r2SCAN meta-GGA run on interstitial Pd in amorphous Cu₅₀Zr₅₀, seeded in the largest open-volume sites and relaxed, site-averaged (remark: not checked against measurements; a learned potential made the glass; other atoms move most in some hops) finished: solution energy at the saddle point of the lowest-barrier hop, relative to bulk Pd = -0.12 eV
PBEsol on r2SCAN geometries run on interstitial P in amorphous Cu₅₀Zr₅₀, seeded in the largest open-volume sites and relaxed, site-averaged (remark: not checked against measurements; a learned potential made the glass; some hops end in hardly any well) finished: solution energy at the saddle point of the lowest-barrier hop, relative to bulk P = -1.40 eV
RPBE on r2SCAN geometries run on interstitial Nb in amorphous Cu₅₀Zr₅₀, seeded in the largest open-volume sites and relaxed, site-averaged (remark: not checked against measurements; a learned potential made the glass; other atoms move most in some hops) finished: solution energy at the saddle point of the lowest-barrier hop, relative to bulk Nb = 1.67 eV
PBEsol on r2SCAN geometries run on interstitial V in amorphous TiN, seeded in the largest open-volume sites and relaxed, site-averaged (remark: the same calculation in r2SCAN missed its lab check; a learned potential made the glass; the electronic state varies in some hops; an estimate, as the glass settled further at some sites; single hops understate the barrier to diffusion) finished: solution energy at the saddle point of the lowest-barrier hop, relative to bulk V = 1.31 eV
PBEsol on r2SCAN geometries run on an extra W atom in amorphous Ti37Al27C36, relaxed from the largest voids, mean over sites (remark: the same calculation in r2SCAN missed its lab check; a learned potential made the glass; an estimate, as the glass settled further at some sites; other atoms move most in some hops; single hops understate the barrier to diffusion) finished: solution energy at the saddle point of the lowest-barrier hop, relative to bulk W = 2.22 eV
r2SCAN meta-GGA run on an extra In atom in amorphous W50Si20N30, relaxed from the largest voids, mean over sites (remark: this method missed its lab check; a learned potential made the glass; an estimate, as the glass settled further at some sites; the glass settled further at some sites; other atoms move most in some hops; single hops understate the barrier to diffusion) finished: solution energy at the saddle point of the lowest-barrier hop, relative to bulk In = 3.18 eV
r2SCAN meta-GGA run on an extra Hf atom in amorphous Ti35Al15N50, relaxed from the largest voids, mean over sites (remark: this method missed its lab check; a learned potential made the glass; other atoms move most in some hops; an estimate, as the glass settled further at some sites; single hops understate the barrier to diffusion) finished: solution energy at the saddle point of the lowest-barrier hop, relative to bulk Hf = 1.05 eV
r2SCAN meta-GGA run on interstitial Ge in amorphous Ti₄₂Si₈N₅₀, seeded in the largest open-volume sites and relaxed, site-averaged (remark: this method missed its lab check; a learned potential made the glass; an estimate, as the glass settled further at some sites; the glass settled further at some sites; other atoms move most in some hops; single hops understate the barrier to diffusion) finished: solution energy at the saddle point of the lowest-barrier hop, relative to bulk Ge = 2.60 eV
RPBE on r2SCAN geometries run on interstitial Ge in amorphous Ta₄₀W₃₅Si₂₅, seeded in the largest open-volume sites and relaxed, site-averaged (remark: the same calculation in r2SCAN missed its lab check; a learned potential made the glass; an estimate, as the glass settled further at some sites; the glass settled further at some sites; single hops understate the barrier to diffusion) finished: solution energy at the saddle point of the lowest-barrier hop, relative to bulk Ge = 2.11 eV
RPBE on r2SCAN geometries run on interstitial Ge in amorphous Ru₄₆W₂₈N₂₆, seeded in the largest open-volume sites and relaxed, site-averaged (remark: the same calculation in r2SCAN missed its lab check; a learned potential made the glass; other atoms move most in some hops; an estimate, as the glass settled further at some sites; single hops understate the barrier to diffusion) finished: solution energy at the saddle point of the lowest-barrier hop, relative to bulk Ge = 1.52 eV